Calculated properties

Within PBEsol+D3, InSb2 [P-3m1] is found to have an atomic volume of 27.3 Å³ per atom.